First-principles data

With r2SCAN+SOC + Boltzmann transport with a constant mean free path, we obtain for Mg2Pb (Pnma) (r2SCAN structure, axes b < a < c) (remark: not checked against measurements) a transverse orbital magnetoresistance Δρ/ρ (averaged over three axes, with field times mean free path at 100 T nm) of 2.2 %, a transverse orbital magnetoresistance Δρ/ρ (averaged over three axes, with field times mean free path at 1000 T nm) of 60 %, a longitudinal orbital magnetoresistance Δρ/ρ (averaged over three axes, with field times mean free path at 100 T nm) of 0.41 % and a longitudinal orbital magnetoresistance Δρ/ρ (averaged over three axes, with field times mean free path at 1000 T nm) of 5.2 %.

With DD-r2SCAN, we obtain for N in an interstitial position (N_i) in cubic diamond (C) (ground-state configuration in each charge state) a lowest principal value of the elastic dipole (positive if it expands the crystal) (charge -1, Fermi level at the valence band top) of 8.7 eV, a middle principal value of the elastic dipole (positive if it expands the crystal) (charge -1, Fermi level at the valence band top) of 13.3 eV and a highest principal value of the elastic dipole (positive if it expands the crystal) (charge -1, Fermi level at the valence band top) of 66.4 eV.

Calculations on the reaction Ru(tmm)(CO)3 → C7H5O3Ru* + H* (by C-H scission; Ru(tmm)(CO)3 = tricarbonyl(trimethylenemethane)ruthenium) at a full inhibitor layer of methanesulfonic acid (bound by MeSO3H → CH3SO3* + ½ H2; 5.7 per nm²) on bare Ru(0001) (1.57 nm² cell, gas at 10 Pa) with transition-state theory on rev-vdW-DF2//r2SCAN+rVV10 (remark: not checked against measurements; a higher saddle may lie on the way; an inhibitor lifts off the surface, over an unknown barrier; includes a rearrangement of the surface; the inhibitors move aside, over an unknown barrier; with estimated vibrations) yield a log10 of the rate constant of the reaction from the adsorbed state in s⁻¹ (250 °C) of -11.8.

With DD-PBE0, we obtain for F at an interstitial site in amorphous In-Ga-Zn oxide (In:Ga:Zn = 2:1:3 at. ratio) (fluoride site at q = -1, bond lengths F–Zn 2.02 and 2.40 Å, F–In 2.14 Å, E_F at the CBM, referenced to ½F2) (remark: a learned potential made the glass; not checked against measurements; one site in one model) a formation energy (charge -1) of -3.64 eV.

With optB88-vdW//r2SCAN+rVV10, we obtain for the reaction RuCp2 → C10H9Ru* + H* (by C-H scission; RuCp2 = bis(cyclopentadienyl)ruthenium) at a full inhibitor layer of 3-hexyne (bound by hexyne → C6H9* + ½ H2; 2.7 per nm²) on clean (111) surface of copper (lateral cell area: 1.48 nm²) (remark: not checked against measurements; the inhibitors move aside, over an unknown barrier) a reaction energy (from the separated reactants to the adsorbed products) of 0.60 eV.

With r2SCAN-D4/SMD//B3LYP-D4, we obtain for the aqueous cleavage of the Si-Si bond of SiH(SiH3)2-SiH3 (a cluster model of silicon) by water (3 further explicit waters, in pure water, an alternative to the lowest path found, direct path with no adduct) (remark: this method missed its lab check) a Gibbs energy barrier at 25 °C (largest rise from the reactants or any minimum reached first) of 138.1 kJ/mol.

With rev-vdW-DF2, we obtain for the reaction Al(N(CH3)2)3* + CoCl2* → Al(N(CH3)2)3Cl* + CoCl* on Al/Co-terminated CoAl(110) (remark: this method missed its lab check; the barrier may be far too high, as the path may not begin at the reactant's lowest pose) an activation barrier from the separately adsorbed reactants of 1.33 eV.

With HSE06-D3(BJ)//r2SCAN+rVV10, we obtain for the reaction O-H* + Hf(NMe2)4 → O-Hf(NMe2)3* + HNMe2 (Hf(NMe2)4 = tetrakis(dimethylamido)hafnium) at a full inhibitor layer of butanethiol (bound by BuSH + OH* → C4H9S* + H2O; 3.3 per nm²) on OH-terminated amorphous HfO2 (6.7 OH nm⁻²) (lateral cell area: 1.19 nm²) (remark: not checked against measurements; one patch of a glass that a learned potential made) a reaction energy (from the separated reactants to the adsorbed products) of -0.64 eV and a reaction energy (from the separated reactants to the separated products) of -1.05 eV.